Q: What does DFT (r2SCAN) give for the B interstitial at the coincidence-lattice interface between Si-terminated CoSi₂(111) and Ru(0001) (most stable site, solute coverage 1 per 0.86 nm², surface-cell ratio 7:13, rotation angle 5.2°, Ru strain 2% and 2%) (remark: an idealized interface, with no sites tried inside the Ru)?
A: The shortest B–Ru interatomic distance involving the solute is 2.01 Å, the net Bader charge of the B solute is -0.12 e and the atomic volume of the B solute (Voronoi) is 8.8 Å3.